amorphous Fe73B22Mo5 / r2SCAN meta-GGA (remark: a learned potential made the glass) / cv (harmonic, 100 K) 0.221 J/(g K) / cv (harmonic, 150 K) 0.319 J/(g K) / cv (harmonic, 200 K) 0.379 J/(g K) / cv (harmonic, 250 K) 0.417 J/(g K) / cv (harmonic, 300 K) 0.442 J/(g K) / cv (harmonic, 400 K) 0.472 J/(g K)
Al0.36Ge0.3Zr0.19La0.15Ox glass / r²SCAN+rVV10 (remark: a learned potential made the glass) / cv (harmonic, 100 K) 0.193 J/(g K) / cv (harmonic, 150 K) 0.299 J/(g K) / cv (harmonic, 200 K) 0.383 J/(g K) / cv (harmonic, 250 K) 0.449 J/(g K) / cv (harmonic, 300 K) 0.500 J/(g K) / cv (harmonic, 400 K) 0.567 J/(g K)
Ge–As–Sb–Te glass (30 at.% Ge, 12 at.% As, 13 at.% Sb and 45 at.% Te) / r²SCAN+rVV10 (remark: a learned potential made the glass) / cv (harmonic, 100 K) 0.186 J/(g K) / cv (harmonic, 150 K) 0.212 J/(g K) / cv (harmonic, 200 K) 0.223 J/(g K) / cv (harmonic, 250 K) 0.229 J/(g K) / cv (harmonic, 300 K) 0.232 J/(g K) / cv (harmonic, 400 K) 0.235 J/(g K)
Ge–Se–S glass (7 at.% Ge, 68 at.% Se and 25 at.% S) / r²SCAN+rVV10 (remark: a learned potential made the glass) / cv (harmonic, 500 K) 0.364 J/(g K) / cv (harmonic, 600 K) 0.366 J/(g K)